At the RPBE on rescaled r2SCAN geometries level, F_i diffusion in NbB2 (niobium diboride) [No. 191] (remark: not checked against measurements; the real crystal is probably full of vacancies, unlike this ideal one) shows a migration barrier for 3D diffusion without ZPE correction of 0.93 eV and an Em for 3D diffusion (incl. r2SCAN ZPE) of 0.90 eV.

According to RPBE on rescaled r2SCAN geometries, H_i diffusion in tantalum nitride Ta5N6 [No. 193] (remark: not checked against measurements; the real crystal is probably full of vacancies, unlike this ideal one) has a migration barrier for 3D diffusion without ZPE correction of 2.56 eV and an Em for 3D diffusion (incl. r2SCAN ZPE) of 2.51 eV.

According to r2SCAN, Cl_i diffusion in TaSi2 (tantalum disilicide) [No. 180] (remark: not checked against measurements) has a migration barrier for 3D diffusion without ZPE correction of 0.88 eV and a migration energy for three-dimensional diffusion including zero-point energy of 0.87 eV.

At the r2SCAN+rVV10 on rescaled r2SCAN geometries level, P_i diffusion in W (wolfram) [No. 223] (remark: not checked against measurements) shows a migration barrier for 3D diffusion without ZPE correction of 0.45 eV and an Em for 3D diffusion (incl. r2SCAN ZPE) of 0.42 eV.

According to r2SCAN, H_i diffusion in NbSi2 (niobium disilicide) [No. 180] (remark: not checked against measurements) has a migration barrier for 3D diffusion without ZPE correction of 0.53 eV and a migration energy for three-dimensional diffusion including zero-point energy of 0.50 eV.

At the PBEsol on rescaled r2SCAN geometries level, S_i diffusion in Ni3Si (trinickel silicide) [No. 221] (remark: not checked against measurements; the small cell strains the interstitial, raising its energy; the small cell strains the saddle, raising its energy; one hop wasn't confirmed by a DFT saddle, so a barrier may be higher) shows a migration barrier for 3D diffusion without ZPE correction of 0.48 eV and an Em for 3D diffusion (incl. r2SCAN ZPE) of 0.46 eV.

According to PBEsol on rescaled r2SCAN geometries, Ar_i diffusion in Pd (palladium) [No. 225] (in its equilibrium configuration Ar kicks out a host Pd atom and occupies its site) (remark: not checked against measurements; run without spin, though r2SCAN would give the crystal moments; the small cell strains the interstitial, raising its energy; the small cell strains the saddle, raising its energy; a lower path may have been missed; reaching this path from the most stable site may cost more) has a migration barrier for 3D diffusion without ZPE correction of 0.06 eV and an Em for 3D diffusion (incl. r2SCAN ZPE) of 0.04 eV.

At the r2SCAN level, He_i diffusion in Ni2Si (dinickel silicide) [No. 62] (remark: not checked against measurements; an unconverged hop may be higher) shows a migration barrier for 3D diffusion without ZPE correction of 0.68 eV and a migration energy for three-dimensional diffusion including zero-point energy of 0.62 eV.

According to PBEsol on rescaled r2SCAN geometries, O_i diffusion in MoN (molybdenum mononitride) [No. 62] (in its equilibrium configuration O kicks out a host N atom and occupies its site) (remark: not checked against measurements; the lowest interstitial has a host atom off its site, which may take a high barrier to reach; in the undisturbed crystal it would dissolve less, bind to vacancies much more strongly and perhaps move faster; the small cell strains the saddle, raising its energy; one hop wasn't confirmed by a DFT saddle, so a barrier may be higher; a lower path may have been missed; reaching this path from the most stable site may cost more) has a migration barrier for 3D diffusion without ZPE correction of 3.28 eV and an Em for 3D diffusion (incl. r2SCAN ZPE) of 3.31 eV.

According to r2SCAN+rVV10 on rescaled r2SCAN geometries, S migration by the interstitial mechanism in Ta2N [P-31m] (at rest S takes a site of N and pushes that atom out) (remark: not checked against measurements; the lowest interstitial has a host atom off its site, which may take a high barrier to reach; in the undisturbed crystal it would dissolve less, bind to vacancies more strongly and perhaps move faster; reaching this path from the most stable site may cost more) has a migration barrier for 3D diffusion without ZPE correction of 3.17 eV and an Em for 3D diffusion (incl. r2SCAN ZPE) of 3.15 eV.

According to PBEsol on rescaled r2SCAN geometries, S_i diffusion in ZrN (zirconium mononitride) [No. 225] (in its equilibrium configuration S kicks out a host N atom and occupies its site) (remark: not checked against measurements; the lowest interstitial has a host atom off its site, which may take a high barrier to reach; in the undisturbed crystal it would dissolve less, bind to vacancies much more strongly and perhaps move faster; the small cell strains the interstitial, raising its energy; the small cell strains the saddle, raising its energy; a lower path may have been missed) has a migration barrier for 3D diffusion without ZPE correction of 3.30 eV and an Em for 3D diffusion (incl. r2SCAN ZPE) of 3.29 eV.

At the r2SCAN+rVV10 on rescaled r2SCAN geometries level, C_i diffusion in titanium aluminum nitride Ti2AlN [No. 194] (in its equilibrium configuration C kicks out a host N atom and occupies its site) (remark: not checked against measurements; the lowest interstitial has a host atom off its site, which may take a high barrier to reach; in the undisturbed crystal it would dissolve less, bind to vacancies more strongly and perhaps move faster; reaching this path from the most stable site may cost more) shows a migration barrier for 3D diffusion without ZPE correction of 4.73 eV and an Em for 3D diffusion (incl. r2SCAN ZPE) of 4.70 eV.

According to r2SCAN, Cl migration by the interstitial mechanism in Ti5Si3 [P63/mcm] (remark: not checked against measurements) has a migration barrier for 3D diffusion without ZPE correction of 6.64 eV and a migration energy for three-dimensional diffusion including zero-point energy of 6.63 eV.

According to RPBE on rescaled r2SCAN geometries, C_i diffusion in NiSi (nickel monosilicide) [No. 62] (remark: not checked against measurements; one hop wasn't confirmed by a DFT saddle, so a barrier may be higher; reaching this path from the most stable site may cost more) has a migration barrier for 3D diffusion without ZPE correction of 0.96 eV and an Em for 3D diffusion (incl. r2SCAN ZPE) of 0.92 eV.

According to RPBE on rescaled r2SCAN geometries, He_i diffusion in Ta (tantalum metal) [No. 229] (remark: not checked against measurements) has a migration barrier for 3D diffusion without ZPE correction of 0.08 eV and an Em for 3D diffusion (incl. r2SCAN ZPE) of 0.07 eV.

According to PBEsol on rescaled r2SCAN geometries, I_i diffusion in OsAl intermetallic [No. 221] (in its equilibrium configuration I kicks out a host Al atom and occupies its site) (remark: not checked against measurements; the lowest interstitial has a host atom off its site, which may take a high barrier to reach; the small cell strains the interstitial, raising its energy; the small cell strains the saddle, raising its energy; reaching this path from the most stable site may cost more) has a migration barrier for 3D diffusion without ZPE correction of 1.22 eV and an Em for 3D diffusion (incl. r2SCAN ZPE) of 1.21 eV.